1. C₁₃H₁₀O₄ (space group P1̄): r2SCAN+rVV10 C 2p orbital occupancy per atom 2.7, barycentre of the filled part of the C 2p band referenced to the valence band edge E_v -5.10 eV, H 1s orbital occupancy per atom 0.6, barycentre of the filled part of the H 1s band referenced to the valence band edge E_v -5.67 eV, O 2p orbital occupancy per atom 4.5, barycentre of the filled part of the O 2p band referenced to the valence band edge E_v -4.26 eV
2. CoInZrS3 (space group Cmcm): r2SCAN meta-GGA S 3p orbital occupancy per atom 4.7, barycentre of the filled part of the S 3p band referenced to the valence band edge E_v -3.89 eV
3. Sc2PdGe3 (space group Cm): r2SCAN meta-GGA Ge 4p orbital occupancy per atom 2.9, germanium 4p band centre (filled states only, Fermi level at zero) -3.42 eV
4. C₇H₄BrN₃O₂ (space group P2₁/c): r2SCAN+rVV10 C 2p orbital occupancy per atom 2.4, barycentre of the filled part of the C 2p band referenced to the valence band edge E_v -5.48 eV, H 1s orbital occupancy per atom 0.5, barycentre of the filled part of the H 1s band referenced to the valence band edge E_v -7.11 eV, O 2p orbital occupancy per atom 4.4, barycentre of the filled part of the O 2p band referenced to the valence band edge E_v -3.91 eV
5. F6 Li1 Os1 (space group R3̄): r2SCAN meta-GGA Os 5d orbital occupancy per atom 4.9, barycentre of the filled part of the Os 5d band referenced to the valence band edge E_v -4.39 eV, F 2p orbital occupancy per atom 5.5, barycentre of the filled part of the F 2p band referenced to the valence band edge E_v -4.05 eV
6. C₇H₈IN (space group P2₁2₁2₁): r2SCAN+rVV10 C 2p orbital occupancy per atom 2.8, barycentre of the filled part of the C 2p band referenced to the valence band edge E_v -5.11 eV, H 1s orbital occupancy per atom 0.6, barycentre of the filled part of the H 1s band referenced to the valence band edge E_v -6.09 eV, N 2p orbital occupancy per atom 4.0, barycentre of the filled part of the N 2p band referenced to the valence band edge E_v -5.64 eV
7. Mn2CoSn (space group Imm2): r2SCAN meta-GGA Mn 3d orbital occupancy per atom 5.7, manganese 3d band centre (filled states only, Fermi level at zero) -3.15 eV, Co 3d orbital occupancy per atom 7.8, cobalt 3d band centre (filled states only, Fermi level at zero) -2.63 eV, Sn 5s orbital occupancy per atom 1.5, tin 5s band centre (filled states only, Fermi level at zero) -8.79 eV
8. La5 N1 Se4 (space group I4/mmm): r2SCAN+rVV10 La 5d orbital occupancy per atom 1.8, lanthanum 5d band centre (filled states only, Fermi level at zero) -2.82 eV, La 4f orbital occupancy per atom 0.2, lanthanum 4f band centre (filled states only, Fermi level at zero) -2.46 eV, N 2p orbital occupancy per atom 4.0, nitrogen 2p band centre (filled states only, Fermi level at zero) -2.70 eV
9. BaPdCuP2 (space group I-4m2): r2SCAN meta-GGA Ba 5p orbital occupancy per atom 6.0, barium 5p band centre (filled states only, Fermi level at zero) -12.98 eV, Pd 4d orbital occupancy per atom 9.4, palladium 4d band centre (filled states only, Fermi level at zero) -3.17 eV, Cu 3d orbital occupancy per atom 9.8, copper 3d band centre (filled states only, Fermi level at zero) -2.96 eV
10. CeRhSn (space group P-62m): r2SCAN meta-GGA Ce 5d orbital occupancy per atom 2.3, cerium 5d band centre (filled states only, Fermi level at zero) -2.31 eV, Ce 4f orbital occupancy per atom 1.1, cerium 4f band centre (filled states only, Fermi level at zero) -0.50 eV, Rh 4d orbital occupancy per atom 8.3, rhodium 4d band centre (filled states only, Fermi level at zero) -2.39 eV
11. In2 Mg1 N2 (space group R3̄m): r2SCAN meta-GGA In 5s orbital occupancy per atom 0.9, barycentre of the filled part of the In 5s band referenced to the valence band edge E_v -5.29 eV, In 5p orbital occupancy per atom 1.2, barycentre of the filled part of the In 5p band referenced to the valence band edge E_v -2.95 eV, N 2p orbital occupancy per atom 4.4, barycentre of the filled part of the N 2p band referenced to the valence band edge E_v -2.47 eV
12. Al1 Co5 Ti4 (space group P4/mmm): r2SCAN meta-GGA Ti 3d orbital occupancy per atom 2.9, titanium 3d band centre (filled states only, Fermi level at zero) -2.42 eV, Co 3d orbital occupancy per atom 7.8, cobalt 3d band centre (filled states only, Fermi level at zero) -2.49 eV, Al 3p orbital occupancy per atom 2.5, aluminum 3p band centre (filled states only, Fermi level at zero) -3.84 eV
13. arsenic triacetate (C₆H₉AsO₆) (space group R3c): r2SCAN+rVV10 C 2p orbital occupancy per atom 2.5, barycentre of the filled part of the C 2p band referenced to the valence band edge E_v -4.32 eV, H 1s orbital occupancy per atom 0.6, barycentre of the filled part of the H 1s band referenced to the valence band edge E_v -4.08 eV, As 4s orbital occupancy per atom 1.6, barycentre of the filled part of the As 4s band referenced to the valence band edge E_v -7.40 eV
14. I6 Rb1 Tl1 V1 (space group P312): r2SCAN+U+rVV10 Rb 4p orbital occupancy per atom 6.0, barycentre of the filled part of the Rb 4p band referenced to the valence band edge E_v -10.40 eV, Tl 6s orbital occupancy per atom 1.4, barycentre of the filled part of the Tl 6s band referenced to the valence band edge E_v -5.98 eV, Tl 6p orbital occupancy per atom 1.5, V 3d orbital occupancy per atom 3.7
15. La3Pd4Zn2 (space group C2/m): r2SCAN meta-GGA La 5d orbital occupancy per atom 2.2, lanthanum 5d band centre (filled states only, Fermi level at zero) -2.39 eV, La 4f orbital occupancy per atom 0.2, lanthanum 4f band centre (filled states only, Fermi level at zero) -2.17 eV, Pd 4d orbital occupancy per atom 9.3, palladium 4d band centre (filled states only, Fermi level at zero) -3.22 eV
16. Cu1 Pt1 Zr1 (space group I4mm): r2SCAN meta-GGA Zr 4d orbital occupancy per atom 3.1, zirconium 4d band centre (filled states only, Fermi level at zero) -3.05 eV, Pt 5d orbital occupancy per atom 8.9, platinum 5d band centre (filled states only, Fermi level at zero) -3.83 eV, Cu 3d orbital occupancy per atom 9.7, copper 3d band centre (filled states only, Fermi level at zero) -3.28 eV